HSE06 hybrid DFT predicts that a vanadium-for-Al substitution in zinc-blende aluminum arsenide (remark: this method missed its lab check on levels) has an emission FWHM at 300 K for hole capture in charge state -1 of 0.26 eV.

DD-RSH-CAM predicts that Ag_Al in wurtzite aluminum nitride has an emission FWHM at 300 K for electron capture in charge state -1 of 0.55 eV.

DD-RSH-CAM predicts that Sn_Sb in B3 aluminum antimonide (remark: may be too deep; a lower state may be missing; this method missed its lab check on levels) has an emission FWHM at 300 K for electron capture in charge state 0 of 0.24 eV.

HSE06 hybrid DFT predicts that Cr_Al in alpha-aluminum oxide (R-3c) (remark: this method missed its lab check on levels) has an emission FWHM at 300 K for hole capture in charge state -1 of 0.89 eV.